Calculated properties

With DFT-r2SCAN, we obtain for the (10-11) surface of Ca4S3 [R-3m] (6.8 Å film) a γ_surf of 1.0 J m-2.